Simulation summary

We ran rev-vdW-DF2 on the band of the bend of GeH bonded to Ge and two Si (2 modes per cell) at the reacting site after the step SiH4(g) → SiH3* + H* (at two bonded surface atoms (bare Ge and bare Ge)) on otherwise hydrogen-terminated Si(110) surface (in-plane cell area of 1.3 nm²) (remark: not checked against measurements; the product may have lower forms) and found that its infrared intensity per cell for polarization perpendicular to the surface is 1.2 km/mol.